Task: estimate the HSEsol result for Sb2SSeI2 [Pmn21].
Answer: computed widest band gap in the vicinity of the Fermi level 1.996 eV and computed highest occupied to lowest unoccupied eigenvalue gap 1.996 eV

Q: What does LDA give for the (010) surface plane of SnGeSi [Cm] (d_slab = 8.4 Å, hydrogen termination)?
A: The computed bandgap is 1.05 eV.